Relaxed structures from a DFT study of As on Ga's site near the interface of HfO2 on GaAs(110)

They can include metastable forms and reference structures, such as a clean host or a free molecule. Learned potentials proposed many of the starting structures, and made any amorphous part.

A periodic cell (As49Ga47H4Hf39O78, charge -4), relaxed in r2SCAN:
217
Lattice="11.3358 0 0 0 12.0234 0 -0.0142 0.5917 27.5038" pbc="T T T"
As 3.076 11.993 0.041
As 7.088 0.142 0.058
Ga 8.195 2.308 0.133
As 0.779 0.125 0.166
As 6.896 4.412 0.318
As 1.418 3.934 0.512
Ga 8.729 10.37 0.484
Ga 3.325 2.368 0.611
As 1.358 8.179 0.635
As 7.345 8.343 0.645
Ga 8.507 6.174 0.663
Ga 2.496 6.072 0.79
As 4.228 10.464 2.133
As 9.78 2.28 2.25
Ga 5.938 0.218 2.295
Ga 11.293 0.343 2.408
As 4.31 6.322 2.441
Ga 5.618 8.412 2.402
Ga 0.015 4.132 2.468
Ga 5.783 4.385 2.509
As 4.58 2.291 2.636
As 10.004 6.203 2.566
Ga 0.021 8.248 2.576
As 10.007 10.284 2.558
Ga 2.938 10.335 4.248
As 1.496 0.311 4.335
As 7.19 0.224 4.411
Ga 8.549 2.261 4.365
As 1.524 4.243 4.418
As 7.103 8.279 4.422
Ga 2.984 2.263 4.471
As 7.181 4.291 4.503
Ga 2.924 6.284 4.46
Ga 8.563 6.28 4.522
As 1.529 8.299 4.493
Ga 8.566 10.245 4.514
As 4.308 10.257 6.34
Ga 0.106 0.249 6.366
Ga 5.76 0.209 6.387
As 10.011 2.248 6.357
Ga 0.113 4.243 6.413
Ga 5.741 8.259 6.44
As 4.354 2.22 6.49
Ga 5.746 4.242 6.477
As 4.333 6.244 6.481
As 10.045 6.27 6.471
Ga 0.146 8.265 6.514
As 10.039 10.246 6.481
As 1.504 0.205 8.376
As 7.213 0.187 8.36
Ga 8.608 2.217 8.383
As 1.541 4.223 8.402
As 7.187 8.227 8.431
Ga 2.941 10.241 8.396
Ga 2.934 2.195 8.475
As 7.192 4.221 8.452
Ga 2.965 6.22 8.521
Ga 8.62 6.227 8.466
As 1.545 8.217 8.521
Ga 8.644 10.209 8.507
As 10.066 2.2 10.35
Ga 0.15 4.198 10.398
Ga 5.775 8.227 10.44
As 4.343 10.208 10.401
Ga 0.128 12.198 10.413
Ga 5.805 12.2 10.353
As 4.366 2.167 10.453
Ga 5.77 4.171 10.465
As 4.378 6.2 10.537
As 10.014 6.181 10.478
As 10.066 10.17 10.52
Ga 0.139 8.162 10.551
As 7.392 12.194 12.216
Ga 8.739 2.228 12.409
As 1.608 4.139 12.352
Ga 8.453 6.192 12.402
Ga 2.869 10.209 12.408
As 1.471 12.182 12.415
Ga 2.988 2.06 12.501
As 7.165 4.122 12.467
As 7.133 8.242 12.454
Ga 3.024 6.129 12.646
As 1.542 8.106 12.584
Ga 8.706 10.148 12.603
Ga 5.829 12.065 13.989
Ga 0.029 4.34 14.194
As 10.377 2.063 14.27
As 9.732 6.142 14.444
Ga 11.194 8.141 14.435
As 4.246 10.21 14.378
As 4.383 1.991 14.524
Ga 5.703 4.112 14.487
Ga 5.705 8.21 14.481
As 4.353 6.151 14.737
As 10.079 10.25 14.662
Ga 0.733 11.936 14.897
H 9.313 2.222 15.355
O 1.197 5.069 15.42
O 6.865 11.643 15.479
H 6.653 8.423 15.699
O 6.958 4.093 15.952
O 0.365 7.983 16.362
Hf 4.125 11.935 16.58
Hf 8.262 5.593 16.741
O 11.002 0.788 16.842
Hf 1.467 6.236 16.875
O 8.597 7.902 17.22
O 5.747 1.151 17.316
Hf 10.162 9.103 17.296
O 8.905 3.8 17.362
O 6.463 6.283 17.418
Hf 7.099 11.57 17.364
O 2.961 1.225 17.496
Hf 6.834 2.83 17.612
O 3.157 7.48 17.625
O 5.258 10.509 17.644
O 2.655 10.755 17.569
Hf 10.261 2.341 17.816
O 2.809 4.919 17.771
O 8.865 10.645 17.835
O 8.393 1.306 17.897
O 5.008 3.746 17.857
O 0.099 5.469 18.037
Hf 4.567 5.936 18.009
Hf 1.134 12.221 18.05
O 0.998 2.467 18.303
Hf 3.118 3.013 18.439
Hf 3.622 9.289 18.501
O 8.641 5.958 18.748
O 11.32 10.425 18.659
Hf 7.341 7.563 18.93
O 10.593 7.932 19.047
O 5.205 7.741 19.211
O 10.73 0.955 19.353
O 7.101 11.76 19.518
Hf 9.176 11.732 19.602
O 7.075 3.222 19.665
Hf 10.465 5.937 19.66
O 10.363 3.486 19.781
O 2.077 9.069 19.881
O 7.606 9.255 19.899
O 1.867 0.632 20.027
O 4.889 5.206 19.958
O 4.26 2.1 20.059
O 2.189 3.731 20.109
O 4.141 10.365 20.239
Hf 0.081 9.176 20.357
Hf 0.666 2.366 20.514
Hf 6.21 10.45 20.709
O 7.159 6.805 20.825
Hf 5.454 3.414 20.946
O 8.773 1.261 21.036
Hf 8.687 3.4 20.964
O 0.582 6.332 21.067
O 10.018 10.59 21.065
O 9.303 5.305 21.229
Hf 3.406 0.496 21.298
Hf 5.175 6.749 21.282
O 3.202 7.021 21.363
Hf 2.186 5.145 21.585
O 5.36 12.115 21.623
O 9.969 8.013 21.678
Hf 3.051 9.131 21.799
O 5.234 8.78 21.857
O 7.145 4.341 22.139
O 0.091 1.242 22.155
O 0.862 3.639 22.198
O 4.057 4.283 22.22
O 1.055 8.897 22.234
O 7.486 10.862 22.344
O 2.869 1.823 22.632
Hf 8.088 6.27 22.59
O 5.889 2.324 22.704
Hf 9.112 9.534 22.738
O 3.053 11.003 22.701
Hf 9.579 0.883 22.887
O 9.263 3.002 22.882
Hf 0.134 7.225 23.08
O 5.808 6.469 23.196
O 7.637 8.261 23.322
O 1.711 5.858 23.398
Hf 6.205 12.274 23.404
O 9.924 6.012 23.6
Hf 0.884 2.356 23.836
O 3.5 8.453 23.805
O 9.916 11.108 23.782
Hf 4.174 3.053 23.944
Hf 5.647 8.626 23.936
Hf 7.53 3.186 24.016
O 7.843 1.146 24.086
O 10.193 8.568 24.19
O 5.478 10.598 24.238
O 7.747 5.328 24.502
O 4.646 1.029 24.557
O 10.608 1.404 24.643
O 1.593 12.427 24.637
O 3.946 5.045 24.72
Hf 3.393 11.523 24.779
O 2.409 3.159 24.912
O 5.862 3.539 25.028
O 0.137 4.178 24.955
Hf 5.75 5.674 25.212
O 0.773 7.165 25.18
Hf 1.996 5.225 25.313
O 0.939 9.816 25.268
Hf 11.212 11.565 25.348
Hf 9.767 5.076 25.363
O 5.692 7.601 25.598
Hf 2.539 8.51 25.63
O 8.759 3.38 25.803
O 3.639 10.036 26.026
Hf 10.729 8.492 26.116
O 3.065 6.708 26.416
O 9.702 6.73 26.591
O 9.929 10.333 26.564
H 6.493 8.906 26.909
H 4.257 3.473 26.977

A periodic cell (As49Ga47H4Hf39O78, charge -4), relaxed in r2SCAN:
217
Lattice="11.3358 0 0 0 12.0234 0 -0.0142 0.5917 27.5038" pbc="T T T"
As 7.072 0.136 0.059
Ga 8.172 2.32 0.137
As 6.864 4.416 0.306
As 1.308 0.089 0.407
As 1.416 3.931 0.448
Ga 2.907 1.983 0.459
Ga 8.712 10.385 0.547
As 0.864 7.522 0.624
Ga 8.539 6.144 0.728
As 7.351 8.338 0.696
Ga 2.653 5.959 0.754
As 2.514 10.051 1.105
As 9.818 2.317 2.21
Ga 5.967 0.292 2.287
Ga 11.332 0.405 2.417
As 4.363 2.172 2.446
Ga 5.668 4.254 2.436
Ga 11.285 4.251 2.418
As 4.331 6.308 2.477
Ga 0.718 9.019 2.458
As 10.083 6.365 2.561
Ga 5.73 8.352 2.552
As 4.425 10.423 2.645
As 10.056 10.368 2.569
Ga 8.58 2.232 4.339
As 7.223 0.196 4.407
As 1.498 0.265 4.417
As 1.509 4.215 4.379
As 7.093 4.182 4.446
Ga 8.579 6.121 4.423
Ga 2.964 2.221 4.457
Ga 2.918 6.239 4.486
As 7.192 8.189 4.508
Ga 8.609 10.202 4.527
As 1.608 8.304 4.586
Ga 3.007 10.329 4.625
Ga 0.109 0.236 6.421
Ga 5.819 0.221 6.417
As 10.022 2.238 6.362
Ga 0.136 4.226 6.405
As 10.015 6.205 6.446
As 4.354 2.19 6.475
Ga 5.748 4.197 6.476
As 4.356 6.215 6.493
Ga 0.1 8.214 6.512
Ga 5.79 8.214 6.5
As 10.047 10.228 6.51
As 4.418 10.249 6.58
As 7.253 0.186 8.389
Ga 8.637 2.215 8.397
As 1.56 4.2 8.401
As 1.51 12.204 8.428
Ga 2.942 2.167 8.47
As 7.201 4.201 8.453
Ga 2.978 6.199 8.529
Ga 8.649 6.191 8.474
As 1.537 8.184 8.519
As 7.22 8.19 8.485
Ga 2.94 10.211 8.517
Ga 8.653 10.186 8.53
As 4.376 2.153 10.448
As 10.088 2.196 10.367
Ga 0.179 4.185 10.405
Ga 5.815 12.189 10.361
Ga 5.779 4.158 10.462
As 10.034 6.157 10.492
Ga 5.79 8.206 10.476
As 4.361 10.189 10.483
As 10.083 10.15 10.538
Ga 0.131 12.185 10.45
As 4.386 6.186 10.553
Ga 0.154 8.139 10.561
As 7.406 12.189 12.217
Ga 8.749 2.226 12.414
As 1.627 4.129 12.365
Ga 8.468 6.178 12.409
As 1.488 12.173 12.445
Ga 3.004 2.051 12.499
As 7.172 4.115 12.467
As 7.151 8.229 12.485
Ga 2.884 10.199 12.461
As 1.555 8.097 12.599
Ga 8.715 10.143 12.607
Ga 3.036 6.12 12.664
Ga 5.86 12.058 14.002
Ga 0.044 4.341 14.2
As 10.38 2.071 14.281
Ga 11.2 8.142 14.434
As 4.269 10.207 14.415
As 4.403 1.983 14.515
Ga 5.713 4.108 14.482
As 9.743 6.14 14.452
Ga 5.721 8.202 14.506
As 10.09 10.256 14.662
As 4.369 6.142 14.755
Ga 0.731 11.951 14.904
H 9.312 2.239 15.361
O 1.215 5.082 15.42
O 6.946 11.664 15.463
H 6.657 8.423 15.732
O 6.962 4.095 15.949
O 0.364 7.996 16.361
Hf 4.107 11.964 16.567
Hf 8.258 5.599 16.735
O 10.956 0.8 16.84
Hf 1.454 6.254 16.875
O 8.59 7.933 17.214
O 5.74 1.159 17.296
Hf 10.159 9.13 17.28
O 8.883 3.811 17.378
O 6.463 6.291 17.412
Hf 7.095 11.581 17.352
O 2.945 1.255 17.482
Hf 6.82 2.844 17.614
O 3.16 7.497 17.595
O 5.26 10.521 17.6
O 2.654 10.782 17.564
Hf 10.246 2.36 17.817
O 4.991 3.764 17.831
O 2.788 4.946 17.795
O 8.374 1.32 17.92
O 8.857 10.66 17.855
O 0.074 5.476 18.021
Hf 4.56 5.949 17.988
Hf 1.114 12.239 18.012
O 0.974 2.491 18.285
Hf 3.104 3.036 18.425
Hf 3.637 9.311 18.459
O 0.002 10.438 18.626
O 8.635 5.985 18.737
Hf 7.339 7.587 18.91
O 10.599 7.95 19.028
O 5.199 7.739 19.195
O 10.71 0.971 19.353
O 7.067 11.774 19.519
Hf 10.457 5.959 19.649
Hf 9.143 11.769 19.609
O 7.059 3.239 19.67
O 10.35 3.499 19.784
O 2.085 9.072 19.849
O 7.597 9.267 19.916
O 1.846 0.658 19.991
O 4.279 2.116 20.028
O 4.862 5.199 19.96
O 2.187 3.711 20.114
O 4.165 10.382 20.191
Hf 0.079 9.205 20.326
Hf 0.644 2.368 20.508
Hf 6.213 10.466 20.727
O 7.151 6.811 20.802
Hf 5.449 3.431 20.965
Hf 8.677 3.42 20.967
O 0.583 6.33 21.046
O 8.757 1.281 21.053
O 10.029 10.623 21.05
Hf 3.425 0.531 21.201
O 9.288 5.325 21.216
Hf 5.178 6.756 21.254
O 3.197 7.016 21.353
Hf 2.185 5.146 21.572
O 9.965 8.04 21.64
O 5.349 12.118 21.647
Hf 3.038 9.104 21.74
O 5.205 8.784 21.832
O 7.129 4.36 22.131
O 0.07 1.272 22.179
O 0.845 3.658 22.18
O 4.042 4.276 22.248
O 1.046 8.903 22.199
O 7.537 10.941 22.345
O 2.963 11.004 22.547
O 2.91 1.775 22.619
Hf 8.077 6.303 22.573
O 5.896 2.333 22.72
Hf 9.125 9.567 22.716
Hf 9.56 0.887 22.903
O 9.259 3.02 22.889
Hf 0.124 7.241 23.05
O 5.78 6.492 23.183
O 7.616 8.303 23.262
O 1.704 5.878 23.372
Hf 6.217 12.301 23.415
O 9.907 6.037 23.573
Hf 0.814 2.442 23.841
O 3.456 8.533 23.831
O 9.979 11.134 23.81
Hf 5.613 8.623 23.912
Hf 4.161 3.054 23.974
Hf 7.518 3.207 24.02
O 7.849 1.168 24.117
O 10.156 8.573 24.145
O 5.457 10.601 24.149
O 7.724 5.348 24.475
Hf 3.324 11.556 24.48
O 4.623 1.027 24.567
O 10.578 1.45 24.697
O 1.59 12.519 24.698
O 2.362 3.234 24.84
O 3.944 5.053 24.791
O 0.109 4.233 24.939
O 5.853 3.553 25.04
O 0.782 7.255 25.122
Hf 5.753 5.702 25.224
Hf 9.718 5.114 25.347
Hf 1.98 5.307 25.298
O 0.857 9.882 25.298
Hf 11.208 11.659 25.424
O 5.715 7.634 25.59
Hf 2.465 8.633 25.685
O 8.731 3.405 25.801
O 3.489 10.284 25.915
Hf 10.643 8.548 26.082
O 3.085 6.813 26.385
O 9.574 6.765 26.508
O 9.953 10.438 26.623
H 3.925 2.541 26.789
H 6.435 8.976 27.004

A periodic cell (As49Ga47H4Hf39O78, charge -1, net moment 1 μB), relaxed in r2SCAN:
217
Lattice="11.3358 0 0 0 12.0234 0 -0.0142 0.5917 27.5038" pbc="T T T"
Ga 8.109 2.27 0.055
As 6.816 4.377 0.278
Ga 8.692 10.301 0.344
As 1.21 0.179 0.374
Ga 2.769 2.175 0.429
As 1.342 4.21 0.432
As 2.805 10.298 0.416
As 7.197 8.332 0.497
As 1.324 8.29 0.644
Ga 2.705 6.228 0.654
Ga 8.341 6.213 0.687
Ga 5.781 0.214 2.136
As 9.759 2.238 2.151
Ga 11.273 0.289 2.429
As 4.265 2.172 2.383
Ga 5.617 4.232 2.405
Ga 11.271 4.159 2.398
Ga 5.647 8.292 2.39
As 4.207 10.296 2.439
As 9.924 6.226 2.529
As 4.279 6.272 2.473
As 9.883 10.289 2.5
Ga 11.247 8.295 2.632
As 7.034 0.213 4.297
Ga 8.476 2.215 4.27
As 1.36 0.264 4.446
Ga 2.875 2.2 4.416
As 1.412 4.195 4.374
As 7.051 4.214 4.404
As 7.046 8.255 4.434
Ga 2.818 6.223 4.452
Ga 8.448 6.23 4.483
As 1.41 8.236 4.533
Ga 2.766 10.284 4.462
Ga 8.45 10.26 4.475
Ga 5.657 0.216 6.345
As 9.876 2.223 6.324
As 4.239 2.21 6.448
Ga 5.658 4.214 6.435
Ga 11.33 4.209 6.379
Ga 5.639 8.238 6.442
As 4.222 10.248 6.429
Ga 11.306 0.236 6.476
As 4.239 6.22 6.457
As 9.897 6.217 6.456
Ga 11.308 8.229 6.522
As 9.903 10.24 6.465
As 7.082 0.193 8.345
Ga 8.482 2.217 8.355
As 1.428 4.217 8.365
As 7.064 8.232 8.444
As 1.38 0.213 8.496
Ga 2.822 2.196 8.464
As 7.055 4.212 8.45
Ga 2.841 6.22 8.484
Ga 8.482 6.216 8.465
As 1.417 8.214 8.498
Ga 2.808 10.244 8.455
Ga 8.513 10.218 8.493
As 9.955 2.226 10.326
Ga 5.653 12.214 10.34
Ga 0.046 4.219 10.365
Ga 5.626 8.254 10.443
As 4.213 2.176 10.48
Ga 5.607 4.198 10.458
As 4.234 6.23 10.511
As 9.914 6.195 10.451
Ga 0.036 8.17 10.538
As 4.179 10.24 10.468
As 9.971 10.184 10.504
Ga 0.004 12.23 10.565
As 7.267 12.206 12.192
Ga 8.498 2.292 12.265
As 1.504 4.184 12.327
Ga 8.372 6.218 12.372
As 7.014 8.238 12.434
As 7.012 4.199 12.451
Ga 8.552 10.139 12.511
Ga 2.736 10.234 12.519
Ga 2.892 2.141 12.6
As 1.433 8.14 12.58
Ga 2.946 6.161 12.654
As 1.341 12.243 12.665
Ga 5.712 12.129 13.967
As 10.013 2.338 14.217
Ga 11.317 4.501 14.166
As 9.645 6.231 14.427
Ga 11.148 8.187 14.443
As 4.193 10.246 14.402
Ga 5.644 8.239 14.499
As 4.33 2.068 14.579
Ga 5.675 4.164 14.559
As 4.277 6.195 14.741
As 9.755 10.194 14.704
Ga 11.1 12.221 14.693
H 8.953 2.441 15.288
O 1.197 5.091 15.387
O 6.592 11.736 15.58
H 6.645 8.425 15.676
O 6.995 4.112 15.987
O 0.409 7.996 16.301
O 0.08 0.653 16.559
Hf 4.392 11.911 16.647
Hf 8.316 5.585 16.776
Hf 1.591 6.253 16.829
O 8.658 7.93 17.24
O 9.057 3.783 17.338
Hf 10.292 9.079 17.374
Hf 7.281 11.586 17.401
O 3.075 1.163 17.497
O 5.841 1.151 17.497
O 6.524 6.292 17.479
O 2.825 10.733 17.521
O 5.446 10.423 17.625
O 8.483 1.3 17.674
Hf 6.903 2.836 17.658
O 2.877 4.897 17.742
O 3.268 7.498 17.682
Hf 10.352 2.243 17.761
O 5.061 3.755 17.892
O 0.23 5.501 17.997
O 9.033 10.653 17.984
Hf 4.635 5.917 18.078
Hf 1.299 12.109 18.122
O 1.045 2.358 18.272
Hf 3.175 2.978 18.419
Hf 3.838 9.316 18.539
O 0.319 10.226 18.559
O 8.73 5.956 18.744
Hf 7.458 7.624 18.938
O 10.636 7.89 19.044
O 10.765 0.761 19.204
O 5.32 7.809 19.251
O 7.138 11.8 19.502
Hf 10.565 5.877 19.617
O 7.136 3.221 19.671
O 10.418 3.388 19.679
Hf 9.193 11.599 19.868
O 4.897 5.249 20.025
O 2.397 9.122 20.007
O 7.712 9.289 20.025
O 1.967 0.625 20.067
O 4.393 2.063 20.067
O 2.23 3.646 20.092
O 4.481 10.758 20.081
Hf 0.334 9.015 20.333
Hf 0.683 2.271 20.529
O 7.256 6.737 20.755
O 8.927 1.345 20.947
Hf 8.761 3.388 20.938
O 0.702 6.415 20.945
Hf 6.383 10.57 20.878
Hf 5.484 3.458 21.03
O 10.398 10.418 20.998
Hf 3.699 12.42 21.11
O 9.468 5.251 21.247
Hf 5.293 6.869 21.248
O 3.304 6.955 21.416
Hf 2.237 5.115 21.542
O 10.06 7.948 21.715
O 5.293 8.896 21.871
O 8.171 11.169 21.921
Hf 3.087 8.966 22.01
O 0.835 3.656 22.11
O 7.193 4.329 22.082
O 11.305 1.321 22.218
O 3.97 4.19 22.254
O 1.128 8.795 22.306
O 5.475 11.77 22.343
O 2.856 10.942 22.375
Hf 8.171 6.246 22.536
O 3.135 1.462 22.725
O 5.795 2.402 22.737
Hf 9.249 9.546 22.69
Hf 9.4 0.807 22.91
O 9.25 2.972 22.933
Hf 0.13 7.203 23.114
O 7.766 8.203 23.09
O 5.863 6.52 23.164
O 1.663 5.863 23.343
O 9.889 6.07 23.691
O 10.188 11.115 23.708
Hf 0.472 2.626 23.88
Hf 7.411 3.159 23.936
O 3.65 8.309 23.873
Hf 4.114 3.008 24.01
Hf 5.897 8.724 23.975
O 7.694 1.125 24.085
O 10.306 8.675 24.241
Hf 2.972 11.866 24.156
Hf 6.088 11.968 24.259
O 7.71 5.3 24.443
O 7.09 10.282 24.375
O 2.21 3.37 24.614
O 1.404 0.897 24.691
O 10.352 1.381 24.773
O 3.922 5.076 24.802
O 4.494 10.443 24.824
O 4.456 1.058 24.856
O 11.307 4.295 25.034
O 5.823 3.575 25.06
Hf 5.739 5.725 25.141
O 1.638 10.383 25.145
O 0.744 7.218 25.226
Hf 1.981 5.402 25.264
Hf 11.239 11.693 25.329
Hf 9.582 5.122 25.437
O 5.888 7.65 25.6
Hf 3.129 8.957 25.702
O 8.666 3.368 25.803
Hf 10.724 8.401 26.116
O 3.103 6.961 26.314
O 9.585 6.824 26.629
O 10.111 10.38 26.566
H 3.729 2.774 26.714
H 4.26 9.093 27.201
As 7.008 0.661 27.431

A periodic cell (As49Ga47H4Hf39O78, charge -4), relaxed in r2SCAN:
217
Lattice="11.3358 0 0 0 12.0234 0 -0.0142 0.5917 27.5038" pbc="T T T"
As 0.563 0.593 0.039
As 7.063 0.103 0.057
Ga 8.232 2.24 0.17
Ga 3.335 2.56 0.333
As 6.97 4.372 0.356
As 1.341 4.042 0.452
Ga 8.688 10.333 0.512
As 1.402 8.231 0.641
Ga 8.517 6.194 0.68
As 7.308 8.313 0.745
Ga 2.527 6.11 0.767
Ga 5.784 0.09 2.245
As 4.194 10.231 2.161
Ga 11.313 0.239 2.328
As 9.776 2.203 2.292
Ga 11.31 4.088 2.448
As 4.486 2.234 2.487
Ga 5.756 4.286 2.508
As 4.331 6.256 2.462
As 10.005 6.175 2.588
Ga 0.03 8.214 2.58
Ga 5.641 8.356 2.6
As 9.986 10.227 2.578
As 1.489 0.214 4.334
Ga 2.998 10.25 4.273
As 7.111 0.182 4.376
Ga 2.946 2.195 4.382
Ga 8.496 2.199 4.361
As 1.492 4.184 4.405
Ga 2.893 6.222 4.44
As 7.151 4.239 4.515
Ga 8.561 6.214 4.548
As 7.144 8.202 4.541
As 1.519 8.251 4.52
Ga 8.526 10.223 4.512
Ga 0.091 0.209 6.376
Ga 5.72 0.176 6.372
As 9.973 2.198 6.363
Ga 0.079 4.188 6.396
As 4.27 10.225 6.421
As 4.301 2.182 6.455
Ga 5.694 4.205 6.465
As 4.292 6.213 6.49
As 10.016 6.21 6.507
Ga 0.093 8.224 6.498
Ga 5.703 8.23 6.487
As 10.004 10.223 6.49
Ga 8.559 2.192 8.363
As 1.501 4.197 8.398
Ga 2.887 10.231 8.439
As 7.148 12.198 8.382
As 1.447 0.195 8.471
Ga 2.894 2.172 8.457
As 7.125 4.193 8.467
Ga 2.901 6.21 8.498
Ga 8.55 6.204 8.465
As 1.487 8.207 8.524
As 7.134 8.222 8.491
Ga 8.593 10.208 8.49
As 10.006 2.208 10.356
Ga 0.099 4.204 10.372
Ga 5.719 12.198 10.36
As 4.275 2.161 10.489
Ga 5.671 4.185 10.452
As 4.297 6.218 10.534
As 9.962 6.18 10.471
Ga 0.086 8.153 10.534
Ga 5.691 8.246 10.468
As 4.234 10.227 10.483
As 10.026 10.173 10.522
Ga 0.066 12.215 10.53
As 7.296 12.191 12.249
Ga 8.534 2.276 12.277
As 1.555 4.175 12.339
Ga 8.418 6.214 12.379
As 7.061 4.191 12.455
As 7.059 8.237 12.476
Ga 8.605 10.134 12.514
Ga 2.76 10.209 12.498
Ga 2.943 2.13 12.586
As 1.471 8.114 12.588
As 1.387 12.234 12.65
Ga 3.005 6.151 12.661
Ga 5.674 12.102 13.969
As 10.059 2.334 14.22
Ga 0.021 4.496 14.16
As 9.688 6.223 14.434
Ga 11.19 8.181 14.449
As 4.164 10.22 14.42
Ga 5.709 4.153 14.534
Ga 5.669 8.246 14.523
As 4.343 2.066 14.588
As 9.81 10.184 14.696
Ga 11.149 12.214 14.667
As 4.326 6.181 14.758
H 9.017 2.42 15.313
O 1.208 5.082 15.409
O 6.489 11.64 15.604
H 6.612 8.48 15.741
O 7.029 4.107 15.95
O 0.396 8.006 16.335
O 0.084 0.676 16.535
Hf 4.356 11.876 16.673
Hf 8.325 5.609 16.768
Hf 1.542 6.232 16.876
O 8.651 7.873 17.225
O 9.063 3.804 17.319
O 6.511 6.275 17.417
Hf 10.24 9.053 17.38
Hf 7.248 11.601 17.395
O 3.051 1.145 17.486
O 5.828 1.169 17.461
O 2.734 10.706 17.512
O 8.482 1.31 17.619
Hf 6.9 2.844 17.61
Hf 10.363 2.292 17.705
O 2.863 4.89 17.731
O 3.191 7.456 17.656
O 5.056 3.746 17.826
O 5.364 10.486 17.801
O 9.003 10.67 17.846
O 0.165 5.489 18.023
Hf 4.622 5.916 18.025
Hf 1.269 12.123 18.114
O 1.05 2.4 18.241
Hf 3.182 2.971 18.413
Hf 3.683 9.249 18.558
O 0.125 10.327 18.66
O 8.675 5.93 18.762
Hf 7.38 7.564 18.953
O 10.744 0.843 19.14
O 10.6 7.9 19.066
O 5.265 7.776 19.195
O 7.194 11.79 19.466
O 7.142 3.192 19.628
O 10.394 3.411 19.681
Hf 10.512 5.899 19.657
Hf 9.243 11.639 19.718
O 7.71 9.294 19.84
O 4.984 5.227 19.933
O 2.159 9.03 19.916
O 1.897 0.61 20.036
O 4.295 2.095 20.025
O 2.211 3.73 20.052
O 4.169 10.375 20.263
Hf 0.182 9.075 20.415
Hf 0.701 2.363 20.49
Hf 6.254 10.45 20.661
O 7.221 6.823 20.828
Hf 5.499 3.402 20.93
Hf 8.739 3.392 20.947
O 8.881 1.252 20.956
O 0.644 6.406 20.993
O 10.188 10.547 21.104
O 9.39 5.273 21.239
Hf 3.452 0.475 21.34
Hf 5.229 6.74 21.324
O 3.266 7.01 21.362
Hf 2.212 5.17 21.545
O 5.418 12.075 21.625
O 10.036 8.011 21.701
O 5.319 8.789 21.858
Hf 3.134 9.154 21.88
O 0.068 1.282 22.107
O 0.833 3.675 22.108
O 4.078 4.302 22.142
O 7.181 4.342 22.09
O 7.638 10.918 22.181
O 1.138 8.863 22.279
O 2.867 1.865 22.571
Hf 8.109 6.248 22.621
O 5.883 2.343 22.653
O 3.094 11.022 22.723
Hf 9.163 9.53 22.764
Hf 9.565 0.861 22.888
O 9.244 2.983 22.853
Hf 0.151 7.222 23.117
O 5.869 6.442 23.196
O 7.711 8.231 23.299
O 1.698 5.837 23.355
Hf 6.23 12.188 23.441
O 9.917 6.031 23.649
Hf 0.805 2.435 23.811
O 3.588 8.435 23.82
O 9.887 11.122 23.831
Hf 4.163 3.074 23.872
Hf 7.524 3.186 24.016
Hf 5.723 8.559 23.987
O 7.827 1.147 24.052
O 10.271 8.597 24.206
O 5.945 10.478 24.322
O 4.648 0.985 24.462
O 7.733 5.298 24.526
O 1.449 12.514 24.514
O 10.526 1.459 24.593
O 3.952 5.075 24.619
O 2.392 3.208 24.825
O 0.121 4.22 24.925
O 5.832 3.482 25.012
Hf 3.224 11.749 24.977
O 0.853 7.226 25.154
Hf 2.027 5.276 25.298
O 0.987 9.937 25.328
Hf 9.747 5.073 25.421
Hf 5.717 5.591 25.357
Hf 11.164 11.652 25.422
O 5.811 7.526 25.636
Hf 2.577 8.596 25.642
O 8.751 3.355 25.797
O 3.73 10.117 25.92
Hf 10.772 8.528 26.15
O 3.133 6.763 26.38
O 9.725 6.777 26.596
O 9.928 10.321 26.599
H 4.301 4.16 27.028
H 6.397 8.878 27.053
As 2.926 0.814 27.438
